{"formula": "ordered Mg0.5Hg0.5S", "sg": "Cm, No. 8", "case": "(010) face, thickness t = 4.1 Å", "xc": "HSE", "electron affinity (EA) [eV]": 3.58}
{"formula": "VFe4Al3", "sg": "P4/mmm", "case": "Cd substituting for Al (site 2 of 2), 1 in 12", "xc": "GGA-PBEsol", "density of states within about 0.4 eV of the Fermi energy [states/eV per atom]": 0.855, "net spin magnetization integrated over the cell [Bohr magnetons]": 6.386, "maximum local spin moment [Bohr magnetons]": 1.136}
{"formula": "AlPdSr2", "sg": "R3m, No. 160", "xc": "SOGGA11", "density of states within about 0.4 eV of the Fermi energy [states/eV per atom]": 0.884}
{"formula": "ilmenite-type zinc metagermanate", "sg": "R-3, No. 148", "case": "substitutional Fe on the Ge site, 1-in-8 replacement", "xc": "DD-r2SCANH", "net spin magnetization integrated over the cell [Bohr magnetons]": 4, "maximum local spin moment [Bohr magnetons]": 3.832}